First-principles data

Q: What does GGA-PBEsol give for a neutral Zn interstitial in Pt4AuZn10 (C2/m) (45-atom cell, from the pure elements)?
A: The E_form is -0.81 eV.

Task: estimate the HSE result for a neutral Ba vacancy in Ba2Pd4GaSb3 (P-4m2) (30-atom cell, from the pure elements) (remark: doubtful: it includes the strain energy of another functional's geometry).
Answer: E_form 3.86 eV

Task: estimate the r²SCAN+SOC result for a neutral C antisite on the N site in Zr2Nb2CN (P4mm) (24 atoms per supercell, pure elements as reference).
Answer: E_form 0.93 eV

Q: What does GGA-PBEsol give for a neutral Si vacancy (site 9 of 9) in Ge4Si9C (Cm) (28-atom cell, from the pure elements)?
A: The E_form is 2.79 eV.

Task: estimate the r²SCAN result for a neutral V-on-Mg antisite (site 2 of 3) in Mg3VO4 (P2/c) (32-atom cell, from the pure elements).
Answer: E_form 1.62 eV

Q: What does MACE-MPA-0 (machine-learned potential) give for a neutral Pb antisite on the Se site in Pb3SnS3Se (R3m) (32 atoms per supercell, pure elements as reference)?
A: The E_form is 2.50 eV.

Task: estimate the HSE result for a neutral Li-on-Mn antisite in LiZrMn2Se6 (P-3m1) (30-atom cell, from the pure elements) (remark: doubtful: it includes the strain energy of another functional's geometry).
Answer: E_form 0.91 eV

Q: What does HSE give for a neutral As-site vacancy (site 2 of 2) in CdAs2 (Pna21) (24-atom supercell, Cd-rich conditions) (remark: doubtful: it includes the strain energy of another functional's geometry)?
A: The E_form is 1.97 eV.

Q: What does MACE-MPA-0 (machine-learned potential) give for a neutral Si-site vacancy in Ti5Si3O (P63/mcm) (36 atoms per supercell, pure elements as reference)?
A: The E_form is 3.14 eV.

Task: estimate the MACE-MPA-0 (machine-learned potential) result for neutral H in an interstitial position in ZnO (P3m1) (30-atom supercell, O-rich conditions) (remark: doubtful).
Answer: E_form 0.85 eV

Task: estimate the HSE result for a neutral S antisite on the Sn site in Cd2SnS2Se (P3m1) (24 atoms per supercell, pure elements as reference) (remark: doubtful: it includes the strain energy of another functional's geometry).
Answer: E_form 1.83 eV

Q: What does GGA-PBEsol give for a neutral P antisite on the Pd site (site 2 of 2) in CaPd2P2 (P2/m) (30 atoms per supercell, pure elements as reference)?
A: The E_form is 2.10 eV.

Q: What does r²SCAN give for a neutral Cl-site vacancy (next to 1 Cs, 3 K and 2 Rb) in CsRbK2Cl4 (P2/m) (32 atoms per supercell, pure elements as reference)?
A: The E_form is 4.80 eV.

Q: What does BEEF-vdW give for a neutral Zn-site vacancy (8-fold site) in La2Au3Zn6 (P31m) (33 atoms per supercell, pure elements as reference) (remark: doubtful: it includes the strain energy of another functional's geometry)?
A: The E_form is 0.52 eV.

Q: What does GGA-PBEsol give for a neutral V-on-Ru antisite (site 1 of 3) in V2Ru3Ir3 (Pm) (32-atom cell, from the pure elements)?
A: The E_form is -0.47 eV.

Task: estimate the GGA-PBEsol result for neutral H in an interstitial position in Ti2Al (I4/mmm) (27-atom supercell, Ti-rich conditions).
Answer: E_form -0.77 eV

Q: What does rMS-RPBEl give for a neutral Fr interstitial in Fr2NbF6 (P-3m1) (27-atom cell, from the pure elements) (remark: doubtful: it includes the strain energy of another functional's geometry)?
A: The E_form is 3.75 eV.

Q: What does LDA give for a neutral P-site vacancy in MgBe2P2 (P-3m1) (45 atoms per supercell, pure elements as reference)?
A: The E_form is 3.66 eV.

Task: estimate the PET-MAD-S 1.6 (machine-learned potential) result for a neutral Pd-site vacancy (next to 3 Al, 1 In and 9 Pd) in Pd8InAl2 (P-1) (33 atoms per supercell, pure elements as reference).
Answer: E_form 1.49 eV

Task: estimate the HSE result for a neutral Y antisite on the In site (site 3 of 3) in Y3Sc2In3N8 (Cm) (32 atoms per supercell, pure elements as reference) (remark: doubtful: it includes the strain energy of another functional's geometry).
Answer: E_form -4.11 eV

Q: What does r²SCAN+SOC give for a neutral S-site vacancy (site 4 of 4) in ScBiS2 (P1) (32 atoms per supercell, pure elements as reference) (remark: doubtful: it includes the strain energy of another functional's geometry)?
A: The E_form is 2.48 eV.

Task: estimate the rMS-RPBEl result for a neutral La-site vacancy in La2PtAl3 (R-3m) (24 atoms per supercell, pure elements as reference) (remark: doubtful: it includes the strain energy of another functional's geometry).
Answer: E_form 2.42 eV

Q: What does GGA-PBEsol give for a neutral Cl vacancy in SrInClBr2 (P21/m) (30-atom cell, from the pure elements) (remark: doubtful: a label or description may not fit the structure that was computed)?
A: The E_form is 3.20 eV.

Task: estimate the PET-OMat-S (machine-learned potential) result for a neutral Te-on-In antisite (site 1 of 2) in NiIn2Te4 (I-4) (35-atom cell, from the pure elements).
Answer: E_form 1.15 eV